First-principles data

With r²SCAN with half a core hole, we obtain for an O atom (neighbours Ga at 1.83 Å (which has 4 O), Zn at 1.99 Å (4 O), In at 2.13 Å (5 O)) in a-In–Ga–Zn–O with cation ratio In:Ga:Zn = 1:2:1 (defect-free, quenched sample 2, rearranged to a lower form, 1 eV broadening, energy scale calibrated to ZnO's measured peak) (remark: such values missed their lab check; a learned potential made the glass) an O K-edge XANES onset energy at σ = 0.25 Mb of 531.77 eV, a center of mass of the O K-edge XAS spectrum between 528 and 548 eV of 538.69 eV and an energy of the sole O K-edge XANES peak of 537.7 eV.

With RPBE ΔSCF on r²SCAN+rVV10 geometries, we obtain for a C atom (in C8H10O2Ru; bonded to 2 H, C and Ru; one of 2 alike) of the adsorbed product of the step Ru(dmbd)(CO)3 → Ru(dmbd)(CO)2* + CO* (dmbd = 2,3-dimethylbutadiene) on bare Rh(111) surface (coverage 1.01 per nm²) (remark: not checked against measurements; the product may have lower forms; a charge-transfer final state, so the main line may lie higher) a core-level C 1s binding-energy shift (relative to C bonded to 2 H, C and Ru in gaseous Ru(dmbd)(CO)3, after adding the adsorbate-free surface's work function) of -1.43 eV.